Calculated properties

DFT-PBEsol gives AlCu2ScO4 (C2/m) a polycrystalline shear modulus in the Voigt-Reuss-Hill approximation of 58.70 GPa, a Hill-averaged Young's modulus of 157.0 GPa, a νH of 0.337, a longitudinal sound speed in the polycrystalline material of 7.026 km s⁻¹ and a polycrystalline transverse sound velocity of 3.481 km s⁻¹.

MACE-MPA-0 (machine-learned potential) predicts that Sn3V4GeH4 (P-6m2) (remark: doubtful: it relaxed to a cell whose proportions differ from the given one's by over 8%) has a polycrystalline shear modulus in the Voigt-Reuss-Hill approximation of 49.71 GPa, a Hill-averaged Young's modulus of 129.7 GPa, a single-crystal elastic constant C11 of 177.2 GPa, a single-crystal elastic constant C12 of 79.33 GPa, a single-crystal elastic constant C13 of 74.69 GPa and a single-crystal elastic constant C33 of 181.3 GPa.

MACE-MPA-0 (machine-learned potential) predicts that PdNiPt6Si8 (Pm) has a polycrystalline shear modulus in the Voigt-Reuss-Hill approximation of 67.38 GPa, a Hill-averaged Young's modulus of 179.7 GPa, a highest phonon frequency at q = 0 for the cell used in the calculation of 395.5 1/cm, a ΔH_mix relative to Pt3NiSi4 (Pmc21) and Pt3PdSi4 (Pmc21) of 1.770 meV/atom, a νH of 0.334 and a longitudinal sound speed in the polycrystalline material of 4.964 km s⁻¹.

MACE-MPA-0 (machine-learned potential) predicts that Ta3WN4 (Imm2) has a polycrystalline shear modulus in the Voigt-Reuss-Hill approximation of 126.1 GPa, a Hill-averaged Young's modulus of 338.2 GPa, a νH of 0.341, a longitudinal sound speed in the polycrystalline material of 5.845 km s⁻¹, a polycrystalline transverse sound velocity of 2.869 km s⁻¹ and a Debye temperature from elastic wave velocities of 436.6 K.

PET-MAD-S 1.6 (machine-learned potential) predicts that Al3Ga3As2Sb4 (Cm) has a polycrystalline shear modulus in the Voigt-Reuss-Hill approximation of 30.90 GPa and a Hill-averaged Young's modulus of 77.91 GPa.

PET-OMat-S+D3(BJ) (machine-learned potential) gives VTi3O8 (Cm) a polycrystalline shear modulus in the Voigt-Reuss-Hill approximation of 57.84 GPa, a Hill-averaged Young's modulus of 156.3 GPa, a νH of 0.351, a longitudinal sound speed in the polycrystalline material of 8.239 km s⁻¹, a polycrystalline transverse sound velocity of 3.944 km s⁻¹ and a Debye temperature from elastic wave velocities of 576.7 K.

DFT-PBEsol gives chalcopyrite InAgTe2 a polycrystalline shear modulus in the Voigt-Reuss-Hill approximation of 14.48 GPa, a Hill-averaged Young's modulus of 39.19 GPa, a single-crystal elastic constant C11 of 56.18 GPa, a single-crystal elastic constant C12 of 38.65 GPa, a single-crystal elastic constant C13 of 38.64 GPa and a single-crystal elastic constant C33 of 56.07 GPa.

PET-OMAD-S+D3(BJ) (machine-learned potential) gives SnPtS4 (P2/m) a polycrystalline shear modulus in the Voigt-Reuss-Hill approximation of 35.82 GPa, a Hill-averaged Young's modulus of 89.60 GPa and a νH of 0.251.

DFT-r2SCAN gives InAlN2 (R-3m) a polycrystalline shear modulus in the Voigt-Reuss-Hill approximation of 140.3 GPa, a Hill-averaged Young's modulus of 348.1 GPa, a single-crystal elastic constant C11 of 430.6 GPa, a single-crystal elastic constant C12 of 142.0 GPa, a single-crystal elastic constant C13 of 92.03 GPa and a single-crystal elastic constant C33 of 502.9 GPa.

Stillinger-Weber (force field) predicts that Hg7S2Te5 (Cm) has a polycrystalline shear modulus in the Voigt-Reuss-Hill approximation of 15.79 GPa, a Hill-averaged Young's modulus of 42.66 GPa, a νH of 0.351, a longitudinal sound speed in the polycrystalline material of 2.920 km s⁻¹, a polycrystalline transverse sound velocity of 1.399 km s⁻¹ and a Debye temperature from elastic wave velocities of 149.1 K.

PET-OMat-S (machine-learned potential) gives Ga3InSb4 (P-43m) a polycrystalline shear modulus in the Voigt-Reuss-Hill approximation of 24.74 GPa, a Hill-averaged Young's modulus of 62.14 GPa, a single-crystal elastic constant C11 of 64.83 GPa, a single-crystal elastic constant C12 of 31.18 GPa, a single-crystal elastic constant C44 of 32.04 GPa and a highest phonon frequency at q = 0 for the cell used in the calculation of 200.1 1/cm.

PET-OMat-S (machine-learned potential) predicts that Ti2Co4AgAl (Cmmm) has a polycrystalline shear modulus in the Voigt-Reuss-Hill approximation of 67.12 GPa and a Hill-averaged Young's modulus of 176.4 GPa.